Calculated properties

Calculations on a neutral Zn-on-Au antisite in Y2AuZn (Fm-3m) (32-atom cell) with DFT-PBEsol yield a DOS within ~0.4 eV of E_F of 0.795 states/eV per atom.
Calculations on Na3Li3Zn2NiO6 (P31m) with TASK yield a DOS within ~0.4 eV of E_F of 0.186 states/eV per atom, a spin polarisation of the electronic states near the Fermi level of -100 % and a largest single-site spin moment (m_max) of 1.582 μB.
With DFT-r2SCAN, we obtain for AlV3Zr2 (No. 166) a DOS within ~0.4 eV of E_F of 1.483 states/eV per atom.
Calculations on neutral B_i in MgLa2CBi (No. 123) (cell size N_atoms = 40) with DFT-r2SCAN yield a DOS within ~0.4 eV of E_F of 0.408 states/eV per atom.
Calculations on N_O (2-fold site) in V5Ba5O14 (No. 164) (site fraction 1/14) with r2SCAN+rVV10 yield a DOS within ~0.4 eV of E_F of 0.235 states/eV per atom, a spin polarisation of the electronic states near the Fermi level of 97.49 %, a total spin moment m_s of the cell of 6 μB and a largest single-site spin moment (m_max) of 1.739 μB.
With HISS, we obtain for neutral v_Nb (next to 4 C and 2 N) in Nb2Ti3CN4 (No. 107) (cell size N_atoms = 50) a DOS within ~0.4 eV of E_F of 0.206 states/eV per atom.
With r2SCAN-L, we obtain for Hf2SnSb3 (P-4m2) a DOS within ~0.4 eV of E_F of 0.354 states/eV per atom.
Calculations on Mo substituting for Ru in B2 RuAl (Pm-3m) (1 in 16) with DFT-PBEsol yield a DOS within ~0.4 eV of E_F of 0.653 states/eV per atom.
With AM05, we obtain for Pb2FeLiO6 (No. 146) a DOS within ~0.4 eV of E_F of 0.322 states/eV per atom, a spin polarisation of the electronic states near the Fermi level of -65.83 % and a largest single-site spin moment (m_max) of 1.371 μB.
With rVV10, we obtain for Sn3TaSSe7 (No. 6) a DOS within ~0.4 eV of E_F of 0.251 states/eV per atom.
With r2SCAN-L, we obtain for Ta3Fe (Pm-3n) a DOS within ~0.4 eV of E_F of 0.739 states/eV per atom.
With HISS, we obtain for P substituting for Sb in SrCu2SnSb2 (P-3m1) (1 in 8) a DOS within ~0.4 eV of E_F of 0.082 states/eV per atom.
Calculations on Zr8N8TeSe3 (No. 44) with DFT-PBEsol yield a DOS within ~0.4 eV of E_F of 0.048 states/eV per atom and a mixing energy relative to Zr2N2Se and Zr2N2Te in the P63/mmc structure of 9.444 meV atom⁻¹.
Calculations on IrSrSi3 (No. 42) with DFT-r2SCAN yield a DOS within ~0.4 eV of E_F of 0.361 states/eV per atom.
Calculations on Al2IrO6 (No. 136) with OFR2 yield a DOS within ~0.4 eV of E_F of 0.417 states/eV per atom.
Calculations on VTaHfC2 (No. 160) with DFT-HSE06 (remark: doubtful: the average over energy may be far from the value at the Fermi level itself, and can even change the other way) yield a DOS within ~0.4 eV of E_F of 0.373 states/eV per atom.
With rMS-RPBEl, we obtain for Cd_Al (site 2 of 2) in D022 Al3Nb (site fraction 1/27) a DOS within ~0.4 eV of E_F of 0.219 states/eV per atom.
With HSE12s, we obtain for a two-dimensional crystal of SnW2TaS8 a DOS within ~0.4 eV of E_F of 0.227 states/eV per atom.
Calculations on Pt2SSe3 (No. 8) with DFT (LDA) yield a DOS within ~0.4 eV of E_F of 0.212 states/eV per atom.
With DFT-HSE06, we obtain for Sc_Zr (next to 4 Mg and 8 Zr) in ZnZr4Mg (No. 123) (site fraction 1/16) a DOS within ~0.4 eV of E_F of 0.624 states/eV per atom.
With DFT-PBEsol, we obtain for ZrTi3Co2Ni2Ge4 (Pm) a DOS within ~0.4 eV of E_F of 0.745 states/eV per atom and a mixing energy relative to Zr2CoNiGe2 and Ti2CoNiGe2 in the Pmc21 structure of 11.16 meV atom⁻¹.
Calculations on neutral C_i in Ti4SbN2S (No. 187) (cell size N_atoms = 32) with r2SCAN+SOC yield a DOS within ~0.4 eV of E_F of 0.439 states/eV per atom.
With DFT-r2SCAN, we obtain for Zn_Al in AlIrFeTa (No. 119) (site fraction 1/8) a DOS within ~0.4 eV of E_F of 0.395 states/eV per atom, a total spin moment m_s of the cell of 0.000 μB and a largest single-site spin moment (m_max) of 1.900 μB.
With v2-sregTM, we obtain for S_Te (site 4 of 4) in Pd3PtTe8 (No. 164) (with 4.17% sulfur) a DOS within ~0.4 eV of E_F of 0.445 states/eV per atom.